Simulation summary

| Crystal | Symmetry | System | Functional | Result |
|---|---|---|---|---|
| HfPtSe₄ | P-3m1, No. 164 | at the lattice parameters of TiPtSe₄ | PBE+D3(BJ) | mean NN distance 2.568 Å; average distance from the Hf site to its 6 nearest neighbors 2.649 Å |
| Ni₃Al₄ | C2/m, No. 12 | +1.5% [001]/[010] shear strain | GGA-PBEsol | mean NN distance 2.390 Å; shortest Al nearest-neighbour distance 2.375 Å; maximum distance from Al to its first-shell neighbors 2.494 Å |